First-principles data

formula & case & method & remark & XPS chemical shift of Al 2p3/2 from the substrate component [eV] \\
\hline
clean α-Al$_{2}$O$_{3}$(0001) slab & surface Al atom (bonded to 3 O, and to N of the adsorbate; 0.4 Å above the adsorbate-free surface's top heavy atom) beside reacted SiH3(NiPr2) (split into C6H16NSi (on Al and O) and H (on Al)), coverage 0.73 per nm² & HSE06 ΔSCF on r2SCAN+rVV10 geometries & its lab check passed, but had no case like this; other products may be lower & 0.34 \\